Calculated properties

Compound	Symmetry	Functional	Calculated VBM–CBM gap [eV]
Sn₃Co₃FeThSb₉	R3	HSE	0.50
InSbO₄	P2₁/c	HSE	2.74